Computed values

Crystal & Case & Theory & Remark & Energy of the solute at its most stable segregation site minus that at an interstitial site in bulk WSi2 [eV] \\
\hline
interstitial B at the WSi2(110)/TaN(0001) coincidence interface (tetragonal WSi2, Ta-terminated WC-type TaN) & one solute atom per 0.71 nm², matched at 4:9 surface cells, rotated by 0.2°, TaN strained by 3.1% and 2.3% & r2SCAN meta-GGA & not checked against measurements; an idealized interface, with no sites tried inside the TaN & -2.45 \\